DFT results

Crystal & Case & Theory & Remark & Result \\
\hline
single Pt atom on free-standing 1L 1H-MoS$_2$ with one S vacancy in the upper face at ε = +4% (biaxial tension) & TS for passing through the sheet & r2SCAN+rVV10 & - & Δz from the sheet mid-plane (positive upward) -1.98 Å; atoms-in-molecules (AIM) charge on Pt -0.11 e; Hirshfeld spin moment of Pt 0.00 μ_B; total magnetisation 0.0 μ_B; shortest Pt–S interatomic distance 2.15 Å; shortest Pt–Mo interatomic distance 2.47 Å \\
one Zn atom on free-standing monolayer 1H-MoSe2 with O in place of one Se of the upper face & where it lands from below & r2SCAN+rVV10 & this method missed its lab check & Δz from the sheet mid-plane (positive upward) -4.40 Å \\
single C atom on a freestanding 1H-MoS$_2$ monolayer with one S vacancy in the top surface & permeation TS & r2SCAN+rVV10 & bonds of the sheet break open; new bonds form within the sheet & z − z$_{mid}$ (height above the sheet's mid-plane) 0.08 Å; partial charge on C (Bader) -0.76 e; magnetic moment in the PAW sphere of C 0.00 μ_B; shortest guest–sheet C–S distance 1.79 Å; shortest guest–sheet C–Mo distance 2.12 Å; maximum displacement d$_{max}$ of any atom in the sheet 1.13 Å \\
single F atom on a freestanding 1H-MoS$_2$ monolayer with one S vacancy in the top surface & permeation TS & r2SCAN+rVV10 & bonds of the sheet break open & z − z$_{mid}$ (height above the sheet's mid-plane) -0.74 Å; partial charge on F (Bader) -0.74 e; magnetic moment in the PAW sphere of F 0.04 μ_B; shortest guest–sheet F–Mo distance 1.96 Å; maximum displacement d$_{max}$ of any atom in the sheet 1.27 Å; host-sheet strain energy E$_{strain}$ 5.06 eV \\
single Cd atom on freestanding monolayer 1H-MoSe$_2$ with one Mo and three adjacent Se atoms removed from the upper face & TS for passing through the sheet & r2SCAN+rVV10 & - & Δz from the sheet mid-plane (positive upward) -0.46 Å; atoms-in-molecules (AIM) charge on Cd 0.49 e; Hirshfeld spin moment of Cd 0.00 μ_B; total magnetisation 0.0 μ_B; shortest Cd–Se interatomic distance 2.53 Å; shortest Cd–Mo interatomic distance 3.04 Å \\